First-principles data

Formula	Symmetry	Case	Functional	z_max − z_min of the slab's atomic positions [Å]	Shortest interatomic distance [Å]
CaGaGeH	P3m1, trigonal	(11-20) surface plane, 4.2 Å film	PBE	4.263	1.712